Formula; System; Method; Remark; Result
amorphous InGaZnO4 (cooled at 3 K/ps); "Zn atom (neighbours O at 1.90, 1.95, 2.03 and 2.05 Å; nearest metal In at 2.97 Å; 2.39 Å from the defect) at interstitial H (charge +1; as a hydroxyl; nearest metals Zn at 2.4 Å, Zn at 2.4 Å, In at 2.5 Å, Ga at 2.6 Å and Ga at 2.9 Å)"; HSE06 ΔSCF on r2SCAN geometries; "not checked against measurements; a learned potential made the glass; includes a lasting rearrangement of the glass; without the cell's charged background, about 0.2 eV higher per unit of positive charge"; Zn 2p core-level binding energy shift relative to the Zn average in the defect-free film 0.02 eV
amorphous InGaZnO_x (In/Ga/Zn molar ratio 1/1/4); random atom, defect-free; r2SCAN ΔSCF; "not checked against measurements; a learned potential made the glass"; "ΔBE(Zn 2p) relative to the Zn mean in the defect-free film (min of 8 sites) -0.20 eV; shift in Zn 2p core-electron binding energy (ΔCEBE) from the Zn average of the film without defects, maximum of 8 sites 0.43 eV; 1σ spread of the Zn 2p core-level binding-energy shift over 8 sites 0.20 eV"
amorphous InGaZnO_x (In/Ga/Zn molar ratio 2/1/1); "Zn atom (neighbours O at 1.95, 2.03 and 2.05 Å; H at 1.65 Å; nearest metal Zn at 2.97 Å; 1.65 Å from the defect) at an O vacancy holding one H (charge +1; as H on metal; the missing O was bonded to 1 In, 1 Ga and 1 Zn; nearest metals Zn at 1.7 Å, In at 2.1 Å, Ga at 2.5 Å, Ga at 3.0 Å and Zn at 3.6 Å)"; HSE06 ΔSCF on r2SCAN geometries; "not checked against measurements; a learned potential made the glass; includes a lasting rearrangement of the glass; without the cell's charged background, about 0.2 eV higher per unit of positive charge"; Zn 2p core-level binding energy shift relative to the Zn average in the defect-free film 0.33 eV
amorphous gallium-zinc oxide (1:5 Ga:Zn); nearest metal to an H on metal at an O vacancy holding one H (charge +1); HSE06 ΔSCF on r2SCAN geometries; "not checked against measurements; a learned potential made the glass; without the cell's charged background, about 0.2 eV higher per unit of positive charge; some sites include a lasting rearrangement of the glass"; "Zn 2p binding energy minus its mean value in the defect-free film (averaged over 4 Zn sites) 0.33 eV; minimum Zn 2p core-level shift (CLS) across 4 Zn sites, referenced to the mean Zn binding energy in the defect-free film 0.00 eV; Zn 2p core-level binding energy shift relative to the Zn average in the defect-free film (maximum over 4 sites where the atom is Zn) 0.71 eV"
amorphous InGaZnO_x (In/Ga/Zn molar ratio 2/1/2); "Zn atom (neighbours O at 1.90, 2.01 and 2.03 Å; H at 1.57 Å; nearest metal Zn at 2.79 Å; 1.57 Å from the defect) at an O vacancy holding one H (charge -1; as H on metal; the missing O was bonded to 1 In, 1 Ga and 2 Zn; nearest metals Ga at 1.5 Å, In at 1.9 Å, Zn at 2.2 Å, In at 3.0 Å and In at 3.6 Å)"; r2SCAN ΔSCF; "not checked against measurements; a learned potential made the glass; metals trap two of the electrons, and in HSE06 such forms are almost never as stable as charge +1; without the cell's charged background, about 0.2 eV higher per unit of positive charge"; Zn 2p core-level binding energy shift relative to the Zn average in the defect-free film 0.20 eV
wurtzite ZnO; As_Zn center, charge +1, atom: Zn with 4 O at 1.94 to 2.12 Å, 3.2 Å from the defect; r2SCAN ΔSCF; such values missed their lab check, which had only other elements; "change in zinc 2p binding energy from its perfect-crystal value 0.84 eV; initial-state Zn 2p binding-energy shift with respect to the pristine crystal 0.86 eV; ΔE_B(Zn 2p) due to final-state effects (vs. the pristine host) -0.02 eV"
amorphous InGaZnO_x (In/Ga/Zn molar ratio 1/3/6); "Zn atom (neighbours O at 1.92, 1.95 and 2.02 Å; H at 1.65 Å; nearest metal Zn at 2.99 Å; 1.65 Å from the defect) at an O vacancy holding one H (charge -1; as H on metal; the missing O was bonded to 1 In, 2 Ga and 1 Zn; nearest metals Ga at 1.7 Å, Ga at 1.7 Å, Zn at 1.9 Å, In at 2.6 Å and Ga at 3.2 Å)"; r2SCAN ΔSCF; "not checked against measurements; a learned potential made the glass; metals trap two of the electrons, and in HSE06 such forms are almost never as stable as charge +1; without the cell's charged background, about 0.2 eV higher per unit of positive charge"; Zn 2p core-level binding energy shift relative to the Zn average in the defect-free film -0.01 eV
amorphous indium-zinc oxide (1:2 In:Zn); nearest metal to an H on metal at an O vacancy holding one H (charge +1); r2SCAN ΔSCF; "not checked against measurements; a learned potential made the glass; without the cell's charged background, about 0.2 eV higher per unit of positive charge; some sites include a lasting rearrangement of the glass"; "Zn 2p binding energy minus its mean value in the defect-free film (averaged over 5 Zn sites) 0.29 eV; minimum Zn 2p core-level shift (CLS) across 5 Zn sites, referenced to the mean Zn binding energy in the defect-free film 0.00 eV; Zn 2p core-level binding energy shift relative to the Zn average in the defect-free film (maximum over 5 sites where the atom is Zn) 0.54 eV"
amorphous indium-zinc oxide (1:3 In:Zn); metal atom (of those within 4 Å) whose 1s level changes most at interstitial H (charge +1); LAK ΔSCF on r2SCAN geometries; "not checked against measurements; a learned potential made the glass; without the cell's charged background, about 0.2 eV higher per unit of positive charge; some sites include a lasting rearrangement of the glass"; "Zn 2p binding energy minus its mean value in the defect-free film (averaged over 15 Zn sites) 0.20 eV; minimum Zn 2p core-level shift (CLS) across 15 Zn sites, referenced to the mean Zn binding energy in the defect-free film -0.37 eV; Zn 2p core-level binding energy shift relative to the Zn average in the defect-free film (maximum over 15 sites where the atom is Zn) 0.97 eV"
amorphous InGaZnO_x (In/Ga/Zn molar ratio 1/3/2); "nearest metal to an H on metal at an O vacancy holding one H (charge -1; with two electrons trapped on metals)"; HSE06 ΔSCF on r2SCAN geometries; "not checked against measurements; a learned potential made the glass; without the cell's charged background, about 0.2 eV higher per unit of positive charge; some sites may ionize in a larger cell; some sites aren't minima in HSE06; some sites include a lasting rearrangement of the glass; most sites are probably less stable than at charge +1"; "Zn 2p binding energy minus its mean value in the defect-free film (averaged over 6 Zn sites) -0.05 eV; minimum Zn 2p core-level shift (CLS) across 6 Zn sites, referenced to the mean Zn binding energy in the defect-free film -0.38 eV; Zn 2p core-level binding energy shift relative to the Zn average in the defect-free film (maximum over 6 sites where the atom is Zn) 0.19 eV"
amorphous InGaZnO_x (In/Ga/Zn molar ratio 3/1/2); "Zn atom (neighbours O at 1.92, 1.98, 2.01 and 2.03 Å; nearest metal Ga at 3.00 Å; 2.03 Å from the defect) at an O vacancy (charge +2; the missing O was bonded to 2 In and 1 Zn; nearest metals Zn at 2.0 Å, In at 2.3 Å, In at 2.6 Å, Ga at 3.2 Å and Zn at 3.3 Å)"; LAK ΔSCF on r2SCAN geometries; "not checked against measurements; a learned potential made the glass; without the cell's charged background, about 0.2 eV higher per unit of positive charge"; Zn 2p core-level binding energy shift relative to the Zn average in the defect-free film 0.54 eV